DFT results

Co3AlSi5 (space group Imm2); r2SCAN, from the Fermi surface; average Drude plasma frequency: 5.89 eV
GeAs2O7 (space group P-1), (-141) surface; r2SCAN+rVV10; semi-local DFT electron affinity (EA): 6.70 eV; semi-local DFT ionization potential (IP): 10.22 eV
ScWC (space group Imma); GGA-PBEsol; mean atomic volume: 14.1 A^3/atom
K8Zn11GeS16 (space group C2); r2SCAN meta-GGA; net magnetic moment μ: 0.00 μ_B/atom
YAu4 (space group I4/m), (110)-oriented surface; r2SCAN meta-GGA; surface energy γ: 1.09 J m⁻²
Ra2OsO6 (space group Pnnm); r2SCAN meta-GGA; enthalpy of formation: -2.05 eV/atom
Ag3Sn5P6 (space group I-43m), (100)-oriented surface; r2SCAN meta-GGA; surface energy γ: 0.81 J m⁻²
Mg3Ti4GeO12 (space group R-3), (0001)-oriented surface; r2SCAN meta-GGA; surface energy γ: 0.02 J m⁻²
Sr3SnTe4 (space group Cmmm), (100)-oriented surface; r2SCAN meta-GGA; surface energy γ: 0.30 J m⁻²
Rh3Sn (space group P63/mmc); r2SCAN meta-GGA; enthalpy of formation: -0.27 eV/atom
Sc3Co4Al (space group I4/mmm); r2SCAN meta-GGA; net magnetic moment μ: 0.00 μ_B/atom
Sn6SiO8 (space group P63mc), (10-10)-oriented surface; r2SCAN meta-GGA; VBM depth below vacuum: 5.21 eV